Simulation summary

Within DFT-HSE06, CaSeO3·6H2O (space group R3) is found to have a calculated Eg (direct) of 6.75 eV and a calculated SOC-corrected band gap of 6.71 eV.
cubic Sr₂MnZrO₆ (space group Fm3̄m) was studied in GW (G0W0@r2SCAN), where its calculated Eg (direct) equals 3.69 eV, its calculated SOC-corrected band gap equals 3.65 eV, its VBM quasiparticle weight Z equals 0.71 and its spectral weight of the quasiparticle peak at the CBM equals 0.72.
triclinic Na₂Ni₂USe₄ (space group P1̄) was studied in DFT-HSE06, where its calculated Eg (direct) equals 1.69 eV.
monoclinic Rb₂Pm₂HfSe₆ (space group C2/m) was studied in r2SCAN+rVV10 (remark: 4f levels left out), where its calculated Eg (direct) equals 2.23 eV, its calculated SOC-corrected band gap equals 1.75 eV and its calculated minimum direct band gap with spin-orbit coupling equals 2.21 eV.
monoclinic K₃LaAc₂Te₆ (space group C2/m) was studied in r2SCAN+rVV10, where its calculated Eg (direct) equals 2.19 eV and its calculated SOC-corrected band gap equals 1.80 eV.
monoclinic KIn₅S₈ (space group C2/m) was studied in GW (G0W0@r2SCAN), where its calculated Eg (direct) equals 2.60 eV, its VBM quasiparticle weight Z equals 0.75, its spectral weight of the quasiparticle peak at the CBM equals 0.80, its calculated SOC-corrected band gap equals 2.52 eV and its calculated minimum direct band gap with spin-orbit coupling equals 2.60 eV.
monoclinic CaAlTaO₅ (space group C2/c) was studied in DFT-HSE06, where its calculated Eg (direct) equals 5.65 eV, its calculated SOC-corrected band gap equals 5.54 eV and its calculated minimum direct band gap with spin-orbit coupling equals 5.61 eV.
trigonal Ti₂V₄O₉ (space group P3̄c1) was studied in DFT-HSE06, where its calculated Eg (direct) equals 1.63 eV.
Within DFT-HSE06, triclinic Rb₄PtSi₂O₇ (space group P1̄) is found to have a calculated Eg (direct) of 4.39 eV, a calculated SOC-corrected band gap of 4.08 eV and a calculated minimum direct band gap with spin-orbit coupling of 4.18 eV.
rhombohedral CaSc₂TiO₆ (space group R3) was studied in DFT-HSE06, where its calculated Eg (direct) equals 5.24 eV and its calculated SOC-corrected band gap equals 5.20 eV.
monoclinic BaEr₄Si₅O₁₇ (space group P2₁/m) was studied in DFT-HSE06 (remark: 4f levels left out), where its calculated Eg (direct) equals 6.67 eV.
Within DFT-HSE06, monoclinic Na₂Cr₂TiTe₆ (space group C2/m) is found to have a calculated Eg (direct) of 0.47 eV.
Within DFT-HSE06, triclinic C₁₆H₁₇NO₂ (space group P1̄) is found to have a calculated Eg (direct) of 3.89 eV and a calculated SOC-corrected band gap of 3.83 eV.
Within DFT-HSE06, C12H14Br2N2PdS (space group P-1) is found to have a calculated Eg (direct) of 3.66 eV and a calculated SOC-corrected band gap of 3.60 eV.
Within DFT-HSE06, Mg4P6N12S (space group I-43m) is found to have a calculated Eg (direct) of 6.45 eV and a calculated SOC-corrected band gap of 6.35 eV.
Within DFT-HSE06, trigonal Rb₃Gd(BO₃)₂ (space group P3̄m1) is found to have a calculated Eg (direct) of 4.36 eV.